compound; symmetry; system; functional; remark; result
HfSiO4; I41/amd; vacancy on the oxygen sublattice (V_O), μ_tot(q = -2) = 0 μB, μ_tot(q = -3) = 1 μB; r2SCAN + one-dimensional multiphonon theory with HSE06 coupling; "the spin is unsure; a lower electronic state was found; the repulsion is overstated; such values missed their lab check badly, and real capture can be far faster"; direct non-radiative multiphonon capture cross-section for electrons at 300 K, defect initially in charge state -2 2.8e-24 cm²
wurtzite GaN; P63mc; antimony substituting for nitrogen (Sb_N), μ_tot(q = +3) = 1 μB, μ_tot(q = +2) = 2 μB; DD-r2SCAN + one-dimensional multiphonon theory with HSE06 coupling; "the spin is unsure; one vibration describes it poorly; the repulsion is overstated; such values missed their lab check badly, and real capture can be far faster"; hole-capture cross section of the +2 charge state at 300 K, direct multiphonon process 1.3e-20 cm²
monoclinic ZrO2; -; silicon substituting for zirconium (Si_Zr), μ_tot(q = -1) = 1 μB, μ_tot(q = -2) = 0 μB; r2SCAN + one-dimensional multiphonon theory with HSE06 coupling; "a lower electronic state was found; one charge would lose its carrier to a band; such values missed their lab check badly, and real capture can be far faster"; direct non-radiative multiphonon capture cross-section for electrons at 300 K, defect initially in charge state -1 1.6e-19 cm²
alpha-Al2O3; -; cadmium substituting for aluminum (Cd_Al), μ_tot(q = +1) = 2 μB, μ_tot(q = 0) = 1 μB; r2SCAN + one-dimensional multiphonon theory with HSE06 coupling; "the carrier changes its orbital on the way; a real capture probably passes through an excited state; such values missed their lab check badly, and real capture can be far faster"; hole-capture cross section of the 0 charge state at 300 K, direct multiphonon process 1.9e-15 cm²
m-HfO2; -; barium substituting for hafnium (Ba_Hf), μ_tot(q = -1) = 1 μB, μ_tot(q = -2) = 0 μB; HISS + one-dimensional multiphonon theory with HSE06 coupling; "one charge is never the lowest (negative U); the host also self-traps holes; from an extrapolated curve; other routes probably dominate; near or past the s-wave limit, so it only shows fast capture; depends on where the coupling is taken; such values missed their lab check badly, and real capture can be far faster"; hole-capture cross section of the -2 charge state at 300 K, direct multiphonon process 1.4e-15 cm²
low quartz (SiO2); -; gold substituting for silicon (Au_Si), μ_tot(q = -1) = 0 μB, μ_tot(q = -2) = 1 μB; r2SCAN + one-dimensional multiphonon theory with HSE06 coupling; "a lower electronic state was found; one vibration describes it poorly; other routes probably dominate; the repulsion is overstated; such values missed their lab check badly, and real capture can be far faster"; direct non-radiative multiphonon capture cross-section for electrons at 300 K, defect initially in charge state -1 2.7e-23 cm²
c-Si; -; gallium-platinum pair (Ga_Si–Pt_Si), μ_tot(q = +1) = 0 μB, μ_tot(q = 0) = 1 μB; DD-r2SCAN + one-dimensional multiphonon theory with HSE06 coupling; "from an extrapolated curve; other routes probably dominate; such values missed their lab check badly, and real capture can be far faster"; direct non-radiative multiphonon capture cross-section for electrons at 300 K, defect initially in charge state +1 2.9e-24 cm²
InGaZnO4; P2/m; selenium substituting for oxygen (Se_O), cation-ordered model, O sublattice site surrounded by 2 Ga + 2 Zn at 2.03 Å on average, spin moment 1 μB at charge +1 and 0 μB at charge 0, higher-energy local minimum at charge 0; HSE06 + one-dimensional multiphonon theory; "one charge is never the lowest (negative U); other routes probably dominate; depends on where the coupling is taken; such values missed their lab check badly, and real capture can be far faster"; "direct non-radiative multiphonon capture cross-section for electrons at 300 K, defect initially in charge state +1 3.1e-18 cm²; direct non-radiative multiphonon capture cross-section for electrons at 150 K, defect initially in charge state +1 7.9e-19 cm²; direct non-radiative multiphonon capture cross-section for electrons at 450 K, defect initially in charge state +1 1.1e-17 cm²; direct multiphonon electron capture coefficient at 300 K for the defect in charge state +1 7.3e-11 cm³/s; activation energy of the electron capture cross-section near 300 K, charge state +1 0.07 eV"
β-Si3N4; -; osmium substituting for silicon (Os_Si), total magnetization (μB): 1 for q = -1, 0 for q = -2, metastable minimum for q = -1; HSE06 + one-dimensional multiphonon theory; "one charge is never the lowest (negative U); the spin is unsure; from an extrapolated curve; other routes probably dominate; such values missed their lab check badly, and real capture can be far faster"; "hole-capture cross section of the -2 charge state at 300 K, direct multiphonon process 3.7e-17 cm²; hole-capture cross section of the -2 charge state at 150 K, direct multiphonon process 3.1e-17 cm²; hole-capture cross section of the -2 charge state at 450 K, direct multiphonon process 6.2e-17 cm²; direct multiphonon hole capture coefficient at 300 K for the defect in charge state -2 4.2e-10 cm³/s; E_a(σ_p) near 300 K, q = -2 before capture 0.02 eV"
β-Ga2O3; C2/m; interstitial N, net spin 0 μB at charge +3 and 1 μB at charge +2, in a metastable form at charge +3; HISS + one-dimensional multiphonon theory with HSE06 coupling; "the same atoms are lower as another defect; other routes probably dominate; depends on where the coupling is taken; such values missed their lab check badly, and real capture can be far faster"; direct non-radiative multiphonon capture cross-section for electrons at 300 K, defect initially in charge state +3 1.1e-19 cm²
zinc-blende GaP; F-43m; Au on Ga's site, net spin 2 μB at charge 0 and 1 μB at charge -1; DD-r2SCAN + one-dimensional multiphonon theory with HSE06 coupling; "the spin is unsure; from an extrapolated curve; other routes probably dominate; such values missed their lab check badly, and real capture can be far faster"; hole-capture cross section of the -1 charge state at 300 K, direct multiphonon process 2.1e-18 cm²
diamond-cubic Ge; Fd-3m; vacancy-hydrogen pair (V_Ge–H_i), μ_tot(q = 0) = 1 μB, μ_tot(q = -1) = 0 μB; HSE06 + one-dimensional multiphonon theory; "the spin is unsure; from an extrapolated curve; near or past the s-wave limit, so it only shows fast capture; such values missed their lab check badly, and real capture can be far faster"; "hole-capture cross section of the -1 charge state at 300 K, direct multiphonon process 3.3e-13 cm²; hole-capture cross section of the -1 charge state at 150 K, direct multiphonon process 3e-13 cm²; hole-capture cross section of the -1 charge state at 450 K, direct multiphonon process 3e-13 cm²; direct multiphonon hole capture coefficient at 300 K for the defect in charge state -1 6.3e-06 cm³/s; E_a(σ_p) near 300 K, q = -1 before capture 0.00 eV"
wurtzite AlN; P63mc; Be on Al's site next to a vacancy of Al, net spin 1 μB at charge +1 and 0 μB at charge 0, in a metastable form at charge 0; r2SCAN + one-dimensional multiphonon theory with HSE06 coupling; "the same atoms are lower as another defect; depends on where the coupling is taken; such values missed their lab check badly, and real capture can be far faster"; hole-capture cross section of the 0 charge state at 300 K, direct multiphonon process 8.3e-17 cm²
4H-SiC; P63mc; titanium-vacancy pair (Ti_Si–V_C), hk configuration, C(h) and Si(k) sites, total magnetic moment 0 μ_B for q = 0 and 1 μ_B for q = -1; DD-r2SCAN + one-dimensional multiphonon theory with HSE06 coupling; "the spin is unsure; a lower electronic state was found; from an extrapolated curve; such values missed their lab check badly, and real capture can be far faster"; direct non-radiative multiphonon capture cross-section for electrons at 300 K, defect initially in charge state 0 6.2e-21 cm²
CuAu-type InGaAs2; -; iridium substituting for gallium (Ir_Ga), μ_tot(q = +2) = 0 μB, μ_tot(q = +1) = 1 μB; r2SCAN + one-dimensional multiphonon theory with HSE06 coupling; "one charge would lose its carrier to a band; such values missed their lab check badly, and real capture can be far faster"; hole-capture cross section of the +1 charge state at 300 K, direct multiphonon process 2.1e-16 cm²
bixbyite In2O3; -; beryllium substituting for indium (Be_In), 6-coordinate In site, mean In–O bond length 2.19 Å, spin-only moments 1 μB (charge 0) and 0 μB (charge -1); HSE06 + one-dimensional multiphonon theory; "the same atoms are lower as another defect; the carrier changes its orbital on the way; the host also self-traps holes; from an extrapolated curve; near or past the s-wave limit, so it only shows fast capture; such values missed their lab check badly, and real capture can be far faster"; "hole-capture cross section of the -1 charge state at 300 K, direct multiphonon process 1.3e-13 cm²; hole-capture cross section of the -1 charge state at 150 K, direct multiphonon process 2.7e-13 cm²; hole-capture cross section of the -1 charge state at 450 K, direct multiphonon process 8.4e-14 cm²; direct multiphonon hole capture coefficient at 300 K for the defect in charge state -1 7e-07 cm³/s; E_a(σ_p) near 300 K, q = -1 before capture -0.03 eV"
zincblende SiGe; -; selenium substituting for silicon (Se_Si), atomically ordered alloy, net magnetization 1 μB/cell (q = +1), 0 μB/cell (q = 0); r2SCAN + one-dimensional multiphonon theory with HSE06 coupling; "from an extrapolated curve; other routes probably dominate; such values missed their lab check badly, and real capture can be far faster"; direct non-radiative multiphonon capture cross-section for electrons at 300 K, defect initially in charge state +1 4e-18 cm²